Formula	Case	Theory	Shortest bond length from Ca to the ligand's sulfuryl O [Å]	Longest bond length from Ca to the ligand's sulfuryl O [Å]	Shortest bond length from Ca to water [Å]	Longest bond length from Ca to water [Å]
neutral complex [Ca(SO4)(H2O)5] in water	distorted pentagonal bipyramidal, singlet, ligand bound by 2 sulfuryl O; ligand, in any protonation state: sulfate	B3LYP-D4/C-PCM with no outer waters	2.428	2.449	2.394	2.436